Calculated properties

1. Heusler InAg2Y(111), terminated by half a plane of Ag, with In beneath and, on the other side, terminated by half a plane of Ag, with Y beneath: DFT (r2SCAN) avg. surface energy γ_s 1.21 J/m^2, mean tensile surface stress averaged over in-plane directions 1.4 N/m
2. ZnCdTe2(11-1) [Cm, #8], ZnCdTe2-terminated, with ZnCdTe2 beneath: r2SCAN+rVV10 avg. surface energy γ_s 0.35 J/m^2, mean tensile surface stress averaged over in-plane directions 0.3 N/m
3. BiNb5(110) [Cmmm, #65], Nb-terminated, with Nb, Nb, Nb and Nb beneath and, on the other side, Bi-terminated, with Nb beneath: DFT (r2SCAN) avg. surface energy γ_s 1.81 J/m^2, mean tensile surface stress averaged over in-plane directions 3.3 N/m
4. CaBe2Ge2-type Ir2HoSi2(001), Ho-terminated, with Ir beneath and, on the other side, Si-terminated, with 2 Ir beneath: DFT (r2SCAN) avg. surface energy γ_s 1.87 J/m^2, mean tensile surface stress averaged over in-plane directions 0.7 N/m
5. In2SrSe4(010) [Fddd, #70], terminated by half a plane of Sr, with Se, In2Se2, Se and Sr beneath: r2SCAN+rVV10 avg. surface energy γ_s 0.57 J/m^2, E − E_VBM of occupied surface states 0.44 eV, mean tensile surface stress averaged over in-plane directions -0.2 N/m
6. MgZr3PdPt2Al2 [Amm2], (011) surface, ending in Mg over Pt and, on the other side, ending in ZrAl over Pd: DFT (r2SCAN) avg. surface energy γ_s 1.77 J/m^2, mean tensile surface stress averaged over in-plane directions 1.9 N/m
7. Mo2Ce2C3(100) [C2/m, #12], Ce-terminated, with Mo beneath and, on the other side, C-terminated, with Ce beneath: DFT (r2SCAN) avg. surface energy γ_s 2.09 J/m^2, mean tensile surface stress averaged over in-plane directions 0.3 N/m
8. InMn2Ti3(100) [P4/mmm, #123], Mn2In-terminated, with 3 Ti beneath and, on the other side, terminated by 3 Ti, with Mn2In beneath: DFT (r2SCAN) avg. surface energy γ_s 2.47 J/m^2, mean tensile surface stress averaged over in-plane directions 1.7 N/m
9. HfMnCa2O6(001) [P2_1/c, #14], Ca2O2-terminated, with 2 O beneath and, on the other side, terminated by 2 O, with MnHf beneath: r2SCAN+U avg. surface energy γ_s 1.41 J/m^2, E − E_VBM of occupied surface states 1.20 eV, unoccupied surface-state position below the conduction band edge 0.19 eV, mean tensile surface stress averaged over in-plane directions 1.0 N/m
10. B2 CdYb(100), Yb-terminated, with Cd beneath and, on the other side, Cd-terminated, with Yb beneath: DFT (r2SCAN) avg. surface energy γ_s 0.99 J/m^2, mean tensile surface stress averaged over in-plane directions 0.7 N/m
11. Al6Sr2O11(010) [Pnnm, #58], SrO2-terminated, with Sr beneath and, on the other side, O-terminated, with Al2O2 beneath: DFT (r2SCAN) avg. surface energy γ_s 1.61 J/m^2, E − E_VBM of occupied surface states 0.16 eV, unoccupied surface-state position below the conduction band edge 1.08 eV, mean tensile surface stress averaged over in-plane directions 0.0 N/m
12. Al5V2Ge5(001) [Cmcm, #63], Ge-terminated, with Al beneath and, on the other side, AlGe-terminated, with V2AlGe beneath: DFT (r2SCAN) avg. surface energy γ_s 1.00 J/m^2, mean tensile surface stress averaged over in-plane directions 0.9 N/m
13. Zr(0001) [P6_3/mmc, #194], Zr-terminated, with Zr beneath: DFT (r2SCAN) avg. surface energy γ_s 1.63 J/m^2, mean tensile surface stress averaged over in-plane directions 1.3 N/m; vs measured: Zr (α (hcp), P63/mmc): mean surface energy 1.9 J/m²
14. YNi4In [F-43m], (111) surface, ending in In over Ni and, on the other side, ending in 3 Ni over Y: DFT (r2SCAN) avg. surface energy γ_s 1.77 J/m^2, mean tensile surface stress averaged over in-plane directions 1.0 N/m
15. Bi2Ca2O7(110) [Imma, #74], terminated by half a plane of O, with O and 2 O beneath: DFT (r2SCAN) avg. surface energy γ_s 0.81 J/m^2, E − E_VBM of occupied surface states 0.44 eV, mean tensile surface stress averaged over in-plane directions 3.0 N/m
16. Co4Mn3Ge(101) [I4/mmm, #139], terminated by half a plane of Co, with Ge beneath and, on the other side, terminated by half a plane of Co, with Mn, Co, Mn, Co and Mn beneath: DFT (r2SCAN) avg. surface energy γ_s 2.43 J/m^2, mean tensile surface stress averaged over in-plane directions 0.0 N/m
17. IrRuSrAs2(101) [I-4m2, #119], As-terminated, with Ir beneath and, on the other side, As-terminated, with Ru beneath: DFT (r2SCAN) avg. surface energy γ_s 1.18 J/m^2, mean tensile surface stress averaged over in-plane directions 1.2 N/m
18. Sc3In [Pm-3m], (110) surface, ending in ScIn over 2 Sc and, on the other side, ending in 2 Sc over ScIn: DFT (r2SCAN) avg. surface energy γ_s 1.46 J/m^2, mean tensile surface stress averaged over in-plane directions 1.0 N/m
19. Nb4NiS8(0001) [P6_3/mmc, #194], Ni-terminated, with 4 S beneath and, on the other side, terminated by 4 S, with 4 Nb beneath: DFT (r2SCAN) avg. surface energy γ_s 0.49 J/m^2, mean tensile surface stress averaged over in-plane directions -0.2 N/m
20. Rh2LaP2(001) [P4/nmm, #129], terminated by half a plane of P, with La beneath and, on the other side, terminated by half a plane of P, with 2 Rh beneath: DFT (r2SCAN) avg. surface energy γ_s 1.35 J/m^2, mean tensile surface stress averaged over in-plane directions 0.1 N/m
21. HgAg2SiTe2Se2(101) [Fmm2, #42], Se-terminated, with Si beneath and, on the other side, terminated by 2 Te, with Se beneath: r2SCAN+rVV10 avg. surface energy γ_s 0.39 J/m^2, mean tensile surface stress averaged over in-plane directions 0.0 N/m
22. NbGe2(10-10) [P6_222, #180], Nb-terminated, with 2 Ge beneath and, on the other side, terminated by 2 Ge, with Ge beneath: DFT (r2SCAN) avg. surface energy γ_s 1.69 J/m^2, mean tensile surface stress averaged over in-plane directions 1.4 N/m
23. Ti3NiIr2GaAl2 [Amm2], (010) surface, ending in half a plane of Al over Ir and, on the other side, ending in half a plane of Al over TiNiGa: DFT (r2SCAN) avg. surface energy γ_s 2.38 J/m^2, mean tensile surface stress averaged over in-plane directions 2.0 N/m
24. InCu4Tb(111) [F-43m, #216], terminated by 3 Cu, with In beneath and, on the other side, Tb-terminated, with Cu beneath: DFT (r2SCAN) avg. surface energy γ_s 1.60 J/m^2, mean tensile surface stress averaged over in-plane directions 1.2 N/m